Calculated properties

| crystal | system | theory | remark | electric quadrupole coupling constant C_Q of the O-17 nucleus [MHz] |
|---|---|---|---|---|
| amorphous Ga-Zn oxide (Ga:Zn = 1:1) | O atom (bonded to 2 Ga and 2 Zn; 3.96 Å from the defect) at interstitial H (charge -1; as a hydroxyl; nearest metals Ga at 2.5 Å, Ga at 2.5 Å, Zn at 2.5 Å, Zn at 2.6 Å and Zn at 2.8 Å) | HSE06 on r²SCAN geometries | such values missed their lab check; a learned potential made the glass; metals trap two of the electrons, and in HSE06 such forms are almost never as stable as charge +1 | 2.25 |